Computed values

compound & system & theory & remark & result \\
\hline
amorphous Al2O3 with 7.2 OH per nm² & reaction O-H* + GaMe3 → O-GaMe2* + CH4 (GaMe3 = trimethylgallium) at a full inhibitor layer of (dimethylamino)trimethylsilane (bound by SiMe3(NMe2) + H* → SiC3H9* + C2H7N; 2.7 per nm²), 1.11 nm² cell & r²SCAN+rVV10 & one patch of a glass that a learned potential made; the slab has a lower form & Bader charge on the reacting O atom in the transition state -1.59 e; Bader charge on the reacting H atom in the transition state 0.42 e; Bader charge on the reacting Ga atom in the transition state 1.46 e; Bader charge on the reacting C atom in the transition state -0.44 e \\
amorphous SiO$_2$ with 4.1 OH/nm² & reaction [C8H11O2Si]* + Ru(tmm)(CO)3 → [C8H11O2Si]Ru(tmm)(CO)2* + CO (Ru(tmm)(CO)3 = tricarbonyl(trimethylenemethane)ruthenium) at a full inhibitor layer of trimethoxy(phenyl)silane (bound by SiPh(OMe)3 + H* → SiC8H11O2* + CH4O; 2.1 per nm²), 1.45 nm² cell & r²SCAN+rVV10 & an unconfirmed saddle; one patch of a glass that a learned potential made; the slab has a lower form & Bader charge on the reacting O atom in the transition state -1.40 e; Bader charge on the reacting Ru atom in the transition state 0.88 e; Bader charge on the reacting C atom in the transition state 1.14 e \\
Cu$_2$O(100) with bridging OH at an areal density of 5.6/nm², standing in for copper's native oxide & reaction O-H* + Ru(EtCp)2 → O-Ru(EtCp)* + EtCpH (Ru(EtCp)2 = bis(ethylcyclopentadienyl)ruthenium), 1.43 nm² cell & r²SCAN+rVV10 & - & Bader charge on the reacting O atom in the transition state -1.12 e; Bader charge on the reacting H atom in the transition state 0.39 e; Bader charge on the reacting Ru atom in the transition state 0.77 e \\
amorphous Ta2O5 with 4.7 OH per nm² & reaction O-H* + HfCp2Me2 → O-Hf(C5H5)2Me* + CH4 (HfCp2Me2 = bis(cyclopentadienyl)dimethylhafnium), 1.27 nm² cell & r²SCAN+rVV10 & one patch of a glass that a learned potential made; the saddle covers only part of the step; the slab has a lower form & Bader charge on the reacting O atom in the transition state -1.14 e; Bader charge on the reacting H atom in the transition state 0.49 e; Bader charge on the reacting Hf atom in the transition state 2.17 e; Bader charge on the reacting C atom in the transition state -0.50 e \\
hydroxylated monoclinic ZrO$_2$($\bar{1}$11) surface with a bridging OH density of 4.5 nm⁻² & reaction O-H* + (O)2Zr(C5H5)(NMe2)* → (O)3Zr(C5H5)* + HNMe2 (later ligand exchange; following O-H* + ZrCp(NMe2)3 → O-Zr(C5H5)(NMe2)2* + HNMe2 and then O-H* + O-Zr(C5H5)(NMe2)2* → (O)2Zr(C5H5)(NMe2)* + HNMe2; the grafted Zr is bonded to three O of the surface), 1.33 nm² cell & r²SCAN+rVV10 & - & Bader charge on the reacting O atom in the transition state -1.28 e; Bader charge on the reacting H atom in the transition state 0.55 e; Bader charge on the reacting N atom in the transition state -1.20 e \\
amorphous InGaZnO4 with 6.9 OH per nm² & reaction O-H* + O-Sn(NMe2)3* → (O)2Sn(NMe2)2* + HNMe2 (later ligand exchange; following O-H* + Sn(NMe2)4 → O-Sn(NMe2)3* + HNMe2; the grafted Sn is bonded to two O of the surface), 1.16 nm² cell & r²SCAN+rVV10 & one patch of a glass that a learned potential made & Bader charge on the reacting O atom in the transition state -1.28 e; Bader charge on the reacting H atom in the transition state 0.57 e; Bader charge on the reacting Sn atom in the transition state 2.28 e; Bader charge on the reacting N atom in the transition state -1.17 e \\
amorphous HfO$_2$ with 6.7 OH/nm² & reaction O-H* + HfCpCl3 → O-HfCl3* + CpH (HfCpCl3 = trichloro(cyclopentadienyl)hafnium), 1.19 nm² cell & r²SCAN+rVV10 & one patch of a glass that a learned potential made & Bader charge on the reacting O atom in the transition state -1.27 e; Bader charge on the reacting H atom in the transition state 0.40 e; Bader charge on the reacting Hf atom in the transition state 2.56 e \\
amorphous TiO2 with 4.1 OH per nm² & reaction O-[C3H9Si]* + Ru(EtCp)2 → O-Ru(EtCp)* + [C3H9Si]EtCp (Ru(EtCp)2 = bis(ethylcyclopentadienyl)ruthenium) at a full inhibitor layer of (dimethylamino)trimethylsilane (bound by SiMe3(NMe2) + H* → SiC3H9* + C2H7N; 3.4 per nm²), 1.46 nm² cell & r²SCAN+rVV10 & one patch of a glass that a learned potential made & Bader charge on the reacting O atom in the transition state -1.21 e; Bader charge on the reacting Si atom in the transition state 2.90 e; Bader charge on the reacting Ru atom in the transition state 0.84 e; Bader charge on the reacting C atom in the transition state -0.48 e \\
clean Pt(111) surface & reaction [C5H6O2]H* + Hf(NMe2)4 → [C5H6O2]Hf(NMe2)3* + HNMe2 (Hf(NMe2)4 = tetrakis(dimethylamido)hafnium) at a full inhibitor layer of acetylacetone (enol) (bound by Hacac → C5H7O2* + ½ H2; 2.4 per nm²), 1.67 nm² cell & r²SCAN+rVV10 & - & Bader charge on the reacting O atom in the transition state -1.22 e; Bader charge on the reacting H atom in the transition state 0.64 e; Bader charge on the reacting Hf atom in the transition state 2.45 e; Bader charge on the reacting N atom in the transition state -1.25 e \\